bare Si(111), with adatoms and rest atoms (2×2), Si atom (in C3H9Si; bonded to 3 C, and to Si of the surface) of reacted SiMe3Cl (split into C3H9Si (on Si) and Cl (on Si)), coverage 0.65 per nm² by HSE06 ΔSCF on r²SCAN+rVV10 geometries (remark: its lab check passed, but had no case like this; the real surface's full reconstruction is left out; other products may be lower) => binding energy Eb of the silicon 2p3/2 level with respect to the vacuum level of the surface without adsorbates (calibrated to one measured line) 104.60 eV, Si 2p3/2 core-level shift with respect to the substrate line 0.50 eV